Calculated properties

Calculations on an I atom (in I3Ti; bonded to Ti, and to Rh of the surface) of reacted TiI4 (split into I3Ti (on Rh) and I (on Rh)) on uncovered (111) face of rhodium (coverage = 1.01/nm2) with r2SCAN ΔSCF on r2SCAN+rVV10 geometries (remark: not checked against measurements; other products may be lower) yield a core-level I 3d5/2 binding-energy shift (relative to I bonded to Ti in gaseous titanium tetraiodide, after adding the adsorbate-free surface's work function) of -1.52 eV, an initial-state part of the I 3d5/2 shift (relative to I bonded to Ti in gaseous titanium tetraiodide, after adding the adsorbate-free surface's work function) of 0.59 eV and a final-state (screening) part of the I 3d5/2 shift (relative to I bonded to Ti in gaseous titanium tetraiodide, after adding the adsorbate-free surface's work function) of -2.11 eV. Calculations on an I atom (in I2Sb; bonded to Sb; one of 2 alike) of the adsorbed product of the step O-H* + SbI3 → O-SbI2* + HI on (101) surface of α-cristobalite SiO2 with a single-silanol density of 4.9 nm⁻² (coverage = 0.61/nm2) with r2SCAN ΔSCF on r2SCAN+rVV10 geometries (remark: not checked against measurements; the product may have lower forms; less sure, as electrons probably drifted into a level that the hole pulls down) yield an I 3d5/2 core-level shift (CLS) from the line of I bound to Sb in gas-phase SbI3 of -0.70 eV and an electronic relaxation part of the iodine 3d5/2 XPS shift, referenced to I attached to Sb in SbI3 vapour of -0.45 eV. Calculations on an I atom (bonded to 3 W of the surface; one of 4 alike) of reacted SiI4 (split into Si (on W) and 4 × I (on W)) on uncovered (110) face of tungsten (coverage = 0.88/nm2) with RPBE ΔSCF on r2SCAN+rVV10 geometries (remark: not checked against measurements; other products may be lower) yield a ΔBE(I 3d5/2) vs. I bonded to Si in SiI4(g) (adsorbate-free surface work function Φ added) of -1.57 eV. With PBEsol ΔSCF on r2SCAN+rVV10 geometries, we obtain for an I atom (bonded to Hf, and to Ge of the surface; I-Hf 2.75 Å, I-surface Ge 2.90 Å) of intact adsorbed HfI4 on unpassivated germanium (100) in the p(2×2) tilted-dimer structure (coverage = 0.78/nm2) (remark: not checked against measurements) an I 3d5/2 core-level shift (CLS) from the line of I bound to Hf in gas-phase HfI4 of -1.08 eV. Calculations on an I atom (bonded to Si, and to Hf of the surface; accepting an H bond from O) of intact adsorbed SiI4 on a-HfO2 with OH coverage of 6.7 nm⁻² (coverage = 0.84/nm2) with PBEsol ΔSCF on r2SCAN+rVV10 geometries (remark: not checked against measurements; one small patch, and a learned potential made the glass; at best metastable, as a reacted form is lower) yield an I 3d5/2 core-level shift (CLS) from the line of I bound to Si in gas-phase SiI4 of -3.12 eV. With PBEsol ΔSCF on r2SCAN+rVV10 geometries, we obtain for an I atom (in I3Si; bonded to Si; one of 3 alike) of the adsorbed product of the step N-H* + SiI4 → N-SiI3* + HI on β-Si3N4(0001) with 6.0 NH2 and 6.0 NH per nm² (coverage 0.67 per nm²) (remark: not checked against measurements; the product may have lower forms) an I 3d5/2 core-level shift (CLS) from the line of I bound to Si in gas-phase SiI4 of -1.94 eV.